Simulation summary

Calculations on the (112̄0) surface of Zn₂MgSe₃ [P3m1] (6.1 Å film) with PBEsol yield an electron affinity (EA) of 3.60 eV.

Calculations on a 2D form of InI [Cmcm] (1 layer) with PBE0@PBE yield an electron affinity (EA) of 2.04 eV.

With PBE, we obtain for the (112̄0) surface of ScInCu₂O₄ [P3̄m1] (8.3 Å film) an electron affinity (EA) of 3.97 eV.

Calculations on the (100) surface of LaBiOSe2 [P4/nmm] (8.2 Å film) with HSE06@PBE yield an electron affinity (EA) of 4.04 eV.

With WC, we obtain for the (110) surface of ZrHfO₄ [I4₁/a] (5.4 Å film) an electron affinity (EA) of 2.26 eV.

Calculations on the (11-20) surface of CdHgTe2 [P3m1] (9.2 Å film) with r2SCAN yield an electron affinity (EA) of 3.99 eV.

With r2SCAN+D3(BJ), we obtain for a 2D form of BiSbTe₃ [C2/m] (2 layers) an electron affinity (EA) of 4.33 eV.

With PBEsol, we obtain for the (100) surface of GeTiO4 [Cmmm] (12.8 Å film) an electron affinity (EA) of 6.03 eV.